First-principles data

| Crystal | Symmetry | Case | Functional | Remark | Result |
|---|---|---|---|---|---|
| barium iridium oxide BaIr2O6 | P-31m | neutral O self-interstitial (O_i), supercell of 27 atoms | HSE | - | density of states within about 0.4 eV of the Fermi level 0.241 states/eV per atom |
| Ag3Cu4 | P1 | - | WC | - | density of states within about 0.4 eV of the Fermi level 0.284 states/eV per atom |
| 1T-niobium ditelluride | - | Bi substituting for Nb (BiNb), 25% Bi substitution | optB88-vdW | - | density of states within about 0.4 eV of the Fermi level 0.666 states/eV per atom |
| Pt2Si (diplatinum silicide) | P31m | Sb substituting for Pt (SbPt) (11-fold site), substitution level 1/18 | mBEEF | - | density of states within about 0.4 eV of the Fermi level 0.195 states/eV per atom |
| CrIr2Rh intermetallic | I-4m2 | neutral missing Rh atom (VRh), supercell of 32 atoms | GGA-PBEsol | - | density of states within about 0.4 eV of the Fermi level 1.043 states/eV per atom; spin polarisation near the Fermi level 16.91 %; net spin moment of the cell 10.34 μB; largest spin moment on one atom 1.447 μB |
| tantalum cobalt silicide Ta4CoSi | P4/mcc | neutral missing Si atom (VSi), supercell of 24 atoms | r2SCAN-L | - | density of states within about 0.4 eV of the Fermi level 0.847 states/eV per atom |
| Sc3Cu2Zn3 | P-62m | Al substituting for Zn, 1 in 9 | GGA-PBEsol | - | density of states within about 0.4 eV of the Fermi level 0.785 states/eV per atom |
| Yb7Au3 intermetallic | P63mc | neutral Yb self-interstitial (Yb_i), supercell of 40 atoms | r2SCAN+rVV10 | doubtful: the average over energy may be far from the value at the Fermi level itself, and can even change the other way | density of states within about 0.4 eV of the Fermi level 5.735 states/eV per atom |
| Ca2RhIn3 intermetallic | R-3m | - | HSE | - | density of states within about 0.4 eV of the Fermi level 0.403 states/eV per atom |
| IrAg8 intermetallic | I4/mmm | - | BEEF-vdW | - | density of states within about 0.4 eV of the Fermi level 0.459 states/eV per atom |
| Mo2Ge3 | C2/m | neutral Ge interstitial, 30-atom cell | r2SCAN+D3(BJ) | - | density of states within about 0.4 eV of the Fermi level 0.513 states/eV per atom |
| MgV4GaC2 | P-6m2 | neutral Ga-on-Mg antisite, 32-atom cell | BEEF-vdW | - | density of states within about 0.4 eV of the Fermi level 0.616 states/eV per atom |
| gallium tantalum telluride Ga8TaTe7 | Pm | middle pair | r2SCAN+D3(BJ) | - | density of states within about 0.4 eV of the Fermi level 0.286 states/eV per atom; interaction energy of the pair (negative for attraction) -0.961 eV |
| MgGa12 | Im-3 | neutral Ga interstitial, 26-atom cell | OFR2 | - | density of states within about 0.4 eV of the Fermi level 0.367 states/eV per atom |
| RhNi4Cu15 intermetallic | P4/mmm | - | HSE | - | density of states within about 0.4 eV of the Fermi level 0.351 states/eV per atom |
| IrRhNiAl3 intermetallic | P3m1 | neutral missing Ni atom (VNi), supercell of 36 atoms | HSE | - | density of states within about 0.4 eV of the Fermi level 0.318 states/eV per atom |
| barium copper bismuth arsenide BaCuBiAs | P4/nmm | neutral missing Ba atom (VBa), supercell of 32 atoms | r2SCAN+D4 | - | density of states within about 0.4 eV of the Fermi level 0.536 states/eV per atom |
| ruthenium platinum nickel germanide Ru3PtNi3Ge4 | P3m1 | neutral missing Ni atom (VNi) (site 3 of 3), supercell of 33 atoms | HISS | - | density of states within about 0.4 eV of the Fermi level 0.445 states/eV per atom |
| TiCoNiAl intermetallic | F-43m | - | GGA-PBEsol | - | density of states within about 0.4 eV of the Fermi level 0.877 states/eV per atom |
| TiCu5 intermetallic | F-43m | neutral Ti antisite on the Cu site (TiCu) (16-fold site), supercell of 24 atoms | DFT-LDA | - | density of states within about 0.4 eV of the Fermi level 0.877 states/eV per atom |
| In | I4/mmm | - | r2SCAN+D3(BJ)-ATM | doubtful | density of states within about 0.4 eV of the Fermi level 0.393 states/eV per atom |
| Ge2Si3C5 | P1 | - | vdW-DF3-opt2 | - | density of states within about 0.4 eV of the Fermi level 0.128 states/eV per atom |
| TaNb7AsP7 | P2 | - | HSE | - | density of states within about 0.4 eV of the Fermi level 0.150 states/eV per atom |
| CoPtNi2Al4 intermetallic | I4/mmm | neutral missing Al atom (VAl), supercell of 32 atoms | SCAN+rVV10 | - | density of states within about 0.4 eV of the Fermi level 0.326 states/eV per atom; spin polarisation near the Fermi level 6.11 %; net spin moment of the cell 6.177 μB; largest spin moment on one atom 1.358 μB |
| 4H(a)-tantalum diselenide | - | Bi substituting for Se (BiSe) (site 3 of 4), substitution level 1/24 | rVV10 | - | density of states within about 0.4 eV of the Fermi level 0.713 states/eV per atom |
| Ca2TaIr4Si3 | P-4m2 | neutral Si-on-Ir antisite (site 1 of 3), 30-atom cell | TM | - | density of states within about 0.4 eV of the Fermi level 0.518 states/eV per atom |
| Hf2TiSe2Te4 | - | neutral Ti antisite on the Te site (TiTe) (next to 3 Hf) in a sheet, supercell of 27 atoms | r2SCAN+SOC | - | density of states within about 0.4 eV of the Fermi level 0.532 states/eV per atom |
| Ti5WMn4 | P4/mmm | neutral Ti vacancy (8-fold site), 40-atom cell | r²SCAN | doubtful: the cells may be in different spin or electronic states, so their differences needn't come from the stated change | density of states within about 0.4 eV of the Fermi level 0.909 states/eV per atom |
| NiAu4Cu3Sn4 intermetallic | Pmmm | neutral Sn self-interstitial (Sn_i), supercell of 24 atoms | SG4 | - | density of states within about 0.4 eV of the Fermi level 0.376 states/eV per atom |
| Ba2MgGa4Al3 | P-4m2 | neutral Ba vacancy, 30-atom cell | GGA-PBEsol | - | density of states within about 0.4 eV of the Fermi level 0.364 states/eV per atom |
| Ni3Ag7Cu2Sn4 | Pm | Pt substituting for Cu (next to 4 Ag, 4 Ni and 4 Sn), 1 in 4 | SOGGA11 | - | density of states within about 0.4 eV of the Fermi level 0.441 states/eV per atom |
| L12 PtCu3 | - | - | vdW-DF2 | - | density of states within about 0.4 eV of the Fermi level 0.475 states/eV per atom |